formula, space group, method, formation energy [eV per atom]
VWAl intermetallic, "P3m1, No. 156", MS-PBEl, -0.16